First-principles data

At the HSE06 level, a-InGaZnO$_4$ containing one V_O (168-atom sample no. 2, Fermi level at the conduction band minimum, against ½O2) (remark: a learned potential made the glass; not checked against measurements) shows a sum of the lowest formation energy and the long-range migration barrier, charge +2 of 3.42 eV.